Computed values

## LaEu2TaO6 in C2/m
HSE results
computed band gap: 1.99 eV

## Cr(NH3)4(OH)Cl2·2H2O in P-1
HSE results
computed band gap: 5.58 eV

## FrPbF5 in Imma
HSE results
computed band gap: 4.63 eV

## C12H7Br3O in P-1
HSE results
computed band gap: 4.43 eV

## Fe(TeO3)F in P2_1/c
HSE results
computed band gap: 3.63 eV

## Ca2Cu4Sn3Ge in P-4m2
HSE results
computed band gap: 0.00 eV

## Co2Ni8Pd in C2/m
r²SCAN results
computed band gap: 0.00 eV

## Tl2Mn2NpSe4 in C2/m
HSE results
computed band gap: 0.00 eV